Calculated properties

With DD-r²SCAN, we obtain for a pair made of hydrogen at an interstitial site and the carbon self-interstitial (H_i–C_i) in 4H-carborundum (spin state with total moment 0 μB for defect charge +1 and 1 μB for defect charge 0) (remark: such values missed their lab check) a vertical emission energy for radiative electron capture at charge state +1 of 1.61 eV, a vertical defect-to-conduction-band transition energy, initial charge 0 of 2.56 eV, a vertical transition energy for radiative hole capture, initial charge state 0 of 0.94 eV and an E_opt (vertical), hole photoionization to the valence band from charge +1 of 1.89 eV.